Simulation summary

formula & space group & case & method & remark & result \\
\hline
tetragonal Cu4 Pd5 & I4/mmm & - & r2SCAN & - & calculated band gap 0.00 eV \\
tetragonal Mg1 Ni1 Sc2 & P4/mmm & (1 1 0) surface, t$_{film}$ = 4.5 Å & r2SCAN & - & mean density of states in a window of roughly ±0.2 eV centred on E$_F$ 0.948 states/eV per atom \\
orthorhombic Bi1 Cl1 Mn1 S2 & Pnma & (0 1 0) surface, t$_{film}$ = 3.8 Å & r2SCAN & not the ground state & VBM depth below vacuum 5.91 eV \\
orthorhombic Hf1 S1 Zr1 & Imm2 & - & PBEsol & - & formation enthalpy -1.14 eV atom⁻¹ \\